Computed values

At the LDA level, tetragonal TiCuSi in P4/nmm, #129 shows a magnetization M of 0.00 Bohr magnetons per atom.
According to r2SCAN, RhPt2P6 in Pbca has a magnetization M of 0.00 Bohr magnetons per atom.
At the rev-vdW-DF2 level, monoclinic NbTeSe in P2₁/m, #11 shows a magnetization M of 0.00 Bohr magnetons per atom.
At the r2SCAN level, trigonal Zr₁₆Te₃₁ in P3m1, #156 shows a magnetization M of 0.00 Bohr magnetons per atom.
At the r2SCAN level, rhombohedral Hf₄Ru₅Si in R3̄m, #166 shows a magnetization M of 0.00 Bohr magnetons per atom.
According to r2SCAN, V8GeSi9As6 in Cm has a magnetization M of 0.00 Bohr magnetons per atom.
According to r2SCAN, AgNiO2 in Pnma has a magnetization M of 0.00 Bohr magnetons per atom.
At the r²SCAN+rVV10 level, tetragonal Ag₂BeSiTe₄ in I4̄, #82 shows a magnetization M of 0.00 Bohr magnetons per atom.